DFT results

Y adatom on Ir(111)
functional: r2SCAN+rVV10
remark: this method missed its lab check on metal adatoms
adsorption energy referenced to the isolated gas-phase atom (negative if bound): -6.941 eV

In adatom on Mo(211)
functional: RPBE
remark: the same calculation in r2SCAN+rVV10 missed its lab check on metal adatoms
adsorption energy referenced to the isolated gas-phase atom (negative if bound): -3.022 eV

isolated H adatom on single-layer MoTe2
functional: DFT-PBEsol
remark: not checked against measurements; the program warned about an electronic state
adsorption energy referenced to the isolated gas-phase atom (negative if bound): -1.641 eV

atomic Fe on a single SnS2 sheet (1T polytype, isolated adatom)
functional: DFT-PBEsol
remark: the same calculation in r2SCAN+rVV10 missed its lab check on metal adatoms
adsorption energy referenced to the isolated gas-phase atom (negative if bound): -4.683 eV

isolated H adatom on clean, distorted cubic TaN(100)
functional: r2SCAN+rVV10
remark: not checked against measurements; the slab's magnetism may be an artefact; a soft, vacancy-free slab, unlike the real crystal
adsorption energy referenced to the isolated gas-phase atom (negative if bound): -2.908 eV

Co/Cu(110) (single adatom, 1.5% biaxial compression)
functional: RPBE
remark: the same calculation in r2SCAN+rVV10 missed its lab check on metal adatoms
adsorption energy referenced to the isolated gas-phase atom (negative if bound): -2.978 eV

S adatom on Nb(110)
functional: DFT-PBEsol
remark: not checked against measurements
adsorption energy referenced to the isolated gas-phase atom (negative if bound): -6.867 eV

single Co adatom on Sn-substituted Al(111) (Sn in 1/4 of the top layer)
functional: r2SCAN+rVV10
remark: this method missed its lab check on metal adatoms; the adatom is metastable, as it's lower once it enters or rearranges the surface; functionals disagree on its spin; the added element's arrangement is assumed
adsorption energy referenced to the isolated gas-phase atom (negative if bound): -3.723 eV

lone Sn adatom on H/Si(111) with every first-layer Si atom bearing one H
functional: rev-vdW-DF2
remark: the same calculation in r2SCAN+rVV10 missed its lab check on metal adatoms; it has partly or wholly broken a bond of the surface
adsorption energy referenced to the isolated gas-phase atom (negative if bound): -1.615 eV

a single Mo adatom on Pt(111) under 1.5% of biaxial tension
functional: r2SCAN+rVV10
remark: this method missed its lab check on metal adatoms; the slab's magnetism may be an artefact
adsorption energy referenced to the isolated gas-phase atom (negative if bound): -4.779 eV

W/wurtzite ZnO(10-10) (single adatom, bare surface)
functional: rev-vdW-DF2
remark: the same calculation in r2SCAN+rVV10 missed its lab check on metal adatoms; a lower site may have been missed; the adatom is metastable, as it's lower once it enters or rearranges the surface
adsorption energy referenced to the isolated gas-phase atom (negative if bound): -3.886 eV

a single Pb adatom on Au(100)
functional: r2SCAN+rVV10
remark: this method missed its lab check on metal adatoms
adsorption energy referenced to the isolated gas-phase atom (negative if bound): -4.003 eV

single W adatom on Zn-substituted Ru(0001) (Zn in 1/4 of the top layer)
functional: DFT-PBEsol
remark: the same calculation in r2SCAN+rVV10 missed its lab check on metal adatoms; the added element's arrangement is assumed
adsorption energy referenced to the isolated gas-phase atom (negative if bound): -7.825 eV

In adatom on Ta(100)
functional: RPBE
remark: the same calculation in r2SCAN+rVV10 missed its lab check on metal adatoms
adsorption energy referenced to the isolated gas-phase atom (negative if bound): -2.581 eV

Co adatom on Fe(100)
functional: RPBE
remark: the same calculation in r2SCAN+rVV10 missed its lab check on metal adatoms
adsorption energy referenced to the isolated gas-phase atom (negative if bound): -4.158 eV

single Os atom adsorbed on TiN(111) with a complete O overlayer at the bulk-continuation N sites
functional: rev-vdW-DF2
remark: the same calculation in r2SCAN+rVV10 missed its lab check on metal adatoms; the adatom is metastable, as it's lower once it enters or rearranges the surface; an idealized termination
adsorption energy referenced to the isolated gas-phase atom (negative if bound): -3.236 eV